At the r²SCAN level, tetragonal Fe3Rh4Si in #139 shows a PDOS(E_F) of iron 3d orbitals per eV per atom of Fe of 0.64, a PDOS(E_F) of rhodium 4d orbitals per eV per atom of Rh of 0.33 and a PDOS(E_F) of silicon 3p orbitals per eV per atom of Si of 0.15.

At the r²SCAN level, rhombohedral Y2Co14Ga3 in #160 shows a PDOS(E_F) of yttrium 4d orbitals per eV per atom of Y of 0.46, a PDOS(E_F) of cobalt 3d orbitals per eV per atom of Co of 0.69, a PDOS(E_F) of gallium 4s orbitals per eV per atom of Ga of 0.038 and a PDOS(E_F) of gallium 4p orbitals per eV per atom of Ga of 0.38.

At the r²SCAN level, orthorhombic Y4InGe3 in #25 shows a PDOS(E_F) of yttrium 4d orbitals per eV per atom of Y of 0.79, a PDOS(E_F) of indium 5s orbitals per eV per atom of In of 0.012, a PDOS(E_F) of indium 5p orbitals per eV per atom of In of 0.30, a PDOS(E_F) of germanium 4s orbitals per eV per atom of Ge of 0.007 and a PDOS(E_F) of germanium 4p orbitals per eV per atom of Ge of 0.18.

At the r²SCAN level, orthorhombic La3Tl5 in #63 shows a PDOS(E_F) of lanthanum 5d orbitals per eV per atom of La of 0.84, a PDOS(E_F) of lanthanum 4f orbitals per eV per atom of La of 0.088, a PDOS(E_F) of thallium 6s orbitals per eV per atom of Tl of 0.027 and a PDOS(E_F) of thallium 6p orbitals per eV per atom of Tl of 0.34.